Simulation summary

With DFT-r2SCAN, we obtain for RuOs3 (Imm2, #44) a density of states N(E) averaged over approximately E_F ± 0.4 eV of 0.648 states/eV per atom.
Calculations on the In_Au defect in YAu4Ag (F-43m, #216) (1 out of 16) with SCAN yield a density of states N(E) averaged over approximately E_F ± 0.4 eV of 0.426 states/eV per atom.
With DFT-PBE, we obtain for the V_Ir^{×} defect in B2 IrAl (32-atom supercell) (remark: doubtful) a density of states N(E) averaged over approximately E_F ± 0.4 eV of 0.204 states/eV per atom.
With optB88-vdW, we obtain for CrMnSb2 (Pnnm, #58) a density of states N(E) averaged over approximately E_F ± 0.4 eV of 0.631 states/eV per atom, a spin polarization near the Fermi level of 3.37 % and a maximum atom-resolved spin moment of 3.362 μ_B.
Calculations on the Zr_Nb defect in TaNbCN (P3m1, #156) (with 11.1% zirconium) with LAK yield a density of states N(E) averaged over approximately E_F ± 0.4 eV of 0.376 states/eV per atom.
Calculations on the V_N^{×} defect in rock-salt HfN (Fm-3m, #225) (32-atom supercell) with rev-vdW-DF2 yield a density of states N(E) averaged over approximately E_F ± 0.4 eV of 0.321 states/eV per atom.
With DFT (LDA), we obtain for the Ag_Ni defect in cubic Laves phase YNi2 (1 out of 16) a density of states N(E) averaged over approximately E_F ± 0.4 eV of 0.696 states/eV per atom.
With DFT-PBEsol, we obtain for Bi2FeRuO6 (R3) a density of states N(E) averaged over approximately E_F ± 0.4 eV of 0.705 states/eV per atom, a spin polarization near the Fermi level of -1.16 % and a maximum atom-resolved spin moment of 3.631 μ_B.
Calculations on the B_Si defect (site 2 of 6) in C2Si3 (Cm, #8) (with 4.17% boron) with GFN1-xTB (tight binding) yield a density of states N(E) averaged over approximately E_F ± 0.4 eV of 0.056 states/eV per atom.
With DFT-r2SCAN, we obtain for ScS (Immm, #71) a density of states N(E) averaged over approximately E_F ± 0.4 eV of 0.521 states/eV per atom.
With DFT-PBE, we obtain for the As_Si defect in A15 V3Si (Pm-3n, #223) (with 25% arsenic) (remark: doubtful) a density of states N(E) averaged over approximately E_F ± 0.4 eV of 1.057 states/eV per atom.
With LAK, we obtain for a neutral Li interstitial in LiPtF6 (R-3) (32-atom cell) a density of states N(E) averaged over approximately E_F ± 0.4 eV of 0.476 states/eV per atom.
Calculations on cubic ZrN with optB86b-vdW yield a density of states N(E) averaged over approximately E_F ± 0.4 eV of 0.327 states/eV per atom.
Calculations on a neutral C vacancy (next to 1 Nb and 3 Si) in NbSiC2 (R3m) (28-atom cell) with DFT-r2SCAN yield a density of states N(E) averaged over approximately E_F ± 0.4 eV of 0.372 states/eV per atom.
Calculations on a neutral Li vacancy in Li (Im-3m) (54-atom cell) with DFT-r2SCAN yield a density of states N(E) averaged over approximately E_F ± 0.4 eV of 0.439 states/eV per atom.
Calculations on the La_Th defect in ThSc3As4 (Pm-3m, #221) (1 out of 4) with DFT-PBEsol yield a density of states N(E) averaged over approximately E_F ± 0.4 eV of 0.265 states/eV per atom.
Calculations on a neutral Ta-on-Mo antisite (site 1 of 2) in TaWMo2S8 (Pmm2) (24-atom cell) with DFT-r2SCAN yield a density of states N(E) averaged over approximately E_F ± 0.4 eV of 0.285 states/eV per atom.
With r2SCAN+D3(BJ), we obtain for the V_Pt^{×} defect (site 3 of 3) in Pt3S2Se4 (P3m1, #156) (36-atom supercell) a density of states N(E) averaged over approximately E_F ± 0.4 eV of 0.332 states/eV per atom.
With DFT (LDA), we obtain for a neutral Ti vacancy in HfTiN2 (P4/mmm) (under +2% of biaxial strain in the (001) plane, 32-atom cell) a density of states N(E) averaged over approximately E_F ± 0.4 eV of 0.392 states/eV per atom.
With rSCAN, we obtain for LaB6 (Pm-3m, #221) a density of states N(E) averaged over approximately E_F ± 0.4 eV of 0.128 states/eV per atom.
With DFT-PBEsol, we obtain for the Ta_Nb defect in Hf2Ti2NbN5 (R3m, #160) (1 out of 4) a density of states N(E) averaged over approximately E_F ± 0.4 eV of 0.380 states/eV per atom.
With PBE+D3(BJ), we obtain for the Mo_W defect in TaWSe4 (P-6m2, #187) (1 out of 4) a density of states N(E) averaged over approximately E_F ± 0.4 eV of 0.367 states/eV per atom.
Calculations on TiTaAl6 (P4/mmm) with TPSS yield a density of states N(E) averaged over approximately E_F ± 0.4 eV of 0.310 states/eV per atom.
Calculations on the In_Sn^{×} defect in Nb6InSn (Pm-3, #200) (32-atom supercell) with DFT-PBE yield a density of states N(E) averaged over approximately E_F ± 0.4 eV of 1.218 states/eV per atom.